Calculated properties

r²SCAN run on orthorhombic TiNb3C4 (titanium niobium carbide) in Cmmm finished: enthalpy of formation = -0.74 eV/atom
r2SCAN+rVV10 run on MgMn2O4 in I41/amd finished: enthalpy of formation = -2.40 eV/atom
r²SCAN run on monoclinic ZrTiC (zirconium titanium carbide) in C2/m finished: enthalpy of formation = -0.70 eV/atom
r²SCAN run on orthorhombic BaCuScS3 (barium copper scandium sulfide) in Cmcm finished: enthalpy of formation = -1.89 eV/atom
r²SCAN run on orthorhombic NaCdAlF6 (sodium cadmium aluminum fluoride) in Pnma finished: enthalpy of formation = -3.24 eV/atom
r²SCAN run on hexagonal Y2Zn2Te (yttrium zinc telluride) in P-6m2 finished: enthalpy of formation = -0.90 eV/atom
r²SCAN run on B1 YN finished: enthalpy of formation = -1.96 eV/atom; vs measured: formation enthalpy -71.5 kcal/mol (fcc, 298 K)
r²SCAN run on Y3Rh2Cd3 in P-62m finished: enthalpy of formation = -0.61 eV/atom